DFT results

formula  space group  case  theory  ⟨δ⟩ relative to Ir metal [mm/s]
Ba11Ir4O24  I41/a  193Ir Mössbauer spectrum  r²SCAN  1.30
Nd5Ir3  P4/ncc, no. 130  193Ir Mössbauer resonance  r²SCAN  2.35
Mn2RuIr9  P4/mmm, no. 123  193Ir Mössbauer resonance  r²SCAN  0.43
NbIr3Al2  P4/mmm, no. 123  193Ir Mössbauer resonance  r²SCAN  0.19
Ti4MnIr3  I4/mmm, no. 139  193Ir Mössbauer resonance  r²SCAN  1.58
CaTi2Ir3  P4/mmm, no. 123  193Ir Mössbauer resonance  r²SCAN  1.26
Ir3Ge4  C2/m, no. 12  193Ir Mössbauer resonance  r²SCAN  -0.11
Ir7Zn5B3  Pmma  193Ir Mössbauer spectrum  r²SCAN  -0.69